- the reactant complex of the gas-phase abstraction InCl3 + SiCl3 → InCl2 + SiCl4, doublet: ωB97X-D3(BJ) In-Cl distance (bond that the reaction breaks) 2.33 Å, In-Cl Mayer bond order (bond that the reaction breaks) 0.88, Si-Cl distance (bond that the reaction forms) 3.07 Å, Si-Cl Mayer bond order (bond that the reaction forms) 0.15
- ligand-exchange intermediate for InCl3(g) + AlI3(g) → InCl2I(g) + AlClI2(g), singlet, with both the old and the new bonds: ωB97X-D3(BJ) In-Cl distance (bond that the reaction breaks) 2.52 Å, In-Cl Mayer bond order (bond that the reaction breaks) 0.47, Al-I distance (bond that the reaction breaks) 2.63 Å, Al-I Mayer bond order (bond that the reaction breaks) 0.71, In-I distance (bond that the reaction forms) 2.72 Å, In-I Mayer bond order (bond that the reaction forms) 0.67
- gaseous InCl2(AsH3)⁺, singlet, cation of: (arsine)dichloroindium: ωB97X-D3(BJ) In-Cl distance (center to ligand) 2.246 Å, In-As distance 2.644 Å, smallest As-In-Cl angle 109 degrees, largest As-In-Cl angle 110 degrees, Cl-In-Cl angle 140 degrees
- gaseous InCl(NMe2)⁻, singlet, anion of: chloro(dimethylamido)indium: ωB97X-D3(BJ) In-Cl distance 2.569 Å, In-N distance 2.139 Å, Cl-In-N angle 95 degrees
- gaseous InCl2(NiPr2)⁻, doublet, anion of: dichloro(diisopropylamido)indium: ωB97X-D3(BJ) In-Cl distance (center to ligand) 2.461 Å, In-N distance 2.095 Å, Cl-In-Cl angle 108 degrees, smallest Cl-In-N angle 102 degrees, largest Cl-In-N angle 107 degrees
- gaseous InCl(NEt2)⁺, singlet, cation of: chloro(diethylamido)indium: ωB97X-D3(BJ) (remark: the ion is at best metastable) In-Cl distance 2.213 Å, In-N distance 1.933 Å, Cl-In-N angle 175 degrees
- formation of In(SiClF2)Cl2 from InCl3 and SiF2 via gas-phase insertion: ωB97X-D3(BJ) In-Cl distance (broken bond, in the product) 3.74 Å, In-Cl Mayer bond order (broken bond, in the product) 0.05, In-Si distance (new bond in the product) 2.52 Å, In-Si Mayer bond order (new bond in the product) 0.90, Si-Cl distance (new bond in the product) 2.02 Å, Si-Cl Mayer bond order (new bond in the product) 1.22